Simulation summary

SnS-type monolayer SnGeTe2 with Ge and Te in the upper half and Sn and Te in the lower half, coherent reversal path at constant lattice / HSE06 on r2SCAN+rVV10 geometries (remark: not checked against measurements; not at this method's own saddle) / polarisation switching barrier: 90.92 meV per 4-atom cell
two-dimensional SiSe monolayer with the SnS-type lattice, coherent reversal path at constant lattice / r2SCAN+rVV10 (remark: not checked against measurements; the gap closes away from the polar form, so it's sensitive to the k-mesh) / polarisation switching barrier: 732.40 meV per 4-atom cell